{"formula": "bare AlN(10-10)", "case": "surface Al atom (bonded to 3 N, and to F of the adsorbate; 0.2 Å below the adsorbate-free surface's top heavy atom; one of 2 alike) beside intact adsorbed SiF4, coverage 1.08 per nm²", "xc": "PBEsol ΔSCF on r2SCAN+rVV10 geometries", "remark": "its lab check passed, but had no case like this; at best metastable, as a reacted form is lower", "core-level Al 2p3/2 binding-energy shift (relative to the substrate's own line) [eV]": 0.87}
{"formula": "a-Al₂O₃ with OH coverage of 7.2 nm⁻²", "case": "Al atom (bonded to 3 N, and to O of the surface) of intact adsorbed Al(NMe2)3, at a coverage of 0.90/nm²", "xc": "r2SCAN ΔSCF on r2SCAN+rVV10 geometries", "remark": "its lab check passed, but had no case like this; one small patch, and a learned potential made the glass; the surface is metastable, as it has a lower form; at best metastable, as a reacted form is lower; a bond of the surface opens", "core-level Al 2p3/2 binding-energy shift (relative to the substrate's own line) [eV]": -0.33, "initial-state part of the Al 2p3/2 shift (relative to the substrate's own line) [eV]": -0.35, "final-state (screening) part of the Al 2p3/2 shift (relative to the substrate's own line) [eV]": 0.02}
{"formula": "uncovered (110) face of tungsten", "case": "Al atom (in C2H6Al; bonded to 2 C, and to 4 W of the surface) of the adsorbed product of the step AlMe3 → AlMe2* + Me*, at a coverage of 0.88/nm²", "xc": "r2SCAN ΔSCF on r2SCAN+rVV10 geometries", "remark": "not checked against measurements; the product may have lower forms", "core-level Al 2p3/2 binding-energy shift (relative to Al bonded to 3 C in gaseous AlMe3, after adding the adsorbate-free surface's work function) [eV]": -2.26, "initial-state part of the Al 2p3/2 shift (relative to Al bonded to 3 C in gaseous AlMe3, after adding the adsorbate-free surface's work function) [eV]": 1.17, "final-state (screening) part of the Al 2p3/2 shift (relative to Al bonded to 3 C in gaseous AlMe3, after adding the adsorbate-free surface's work function) [eV]": -3.43}
{"formula": "bare RuAl(110) surface", "case": "surface Al atom (bonded to 6 Ru and 4 Al; level with the surface's top heavy atom; one of 8 alike)", "xc": "PBEsol ΔSCF on r2SCAN+rVV10 geometries", "remark": "its lab check passed, but had no case like this", "core-level Al 2p3/2 binding-energy shift (relative to the substrate's own line) [eV]": 0.15}